Computed values

Formula	Symmetry	System	Theory	E_surf [J/m^2]
RaBe2P2(100) slab	I4/mmm, No. 139	7.5 Å film	r2SCAN meta-GGA	0.73
HfZr4C5(110) slab	I4/mmm, No. 139	7.0 Å film	PET-OMat-S (machine-learned potential)	1.61